Computed values

When Sb₃AlAs₄ (space group P3m1, trigonal) (on the lattice of In3AlAs4) is calculated with PET-OMAD-S (machine-learned potential) (remark: without LO-TO splitting), the highest Γ-point phonon frequency is 319 cm^-1.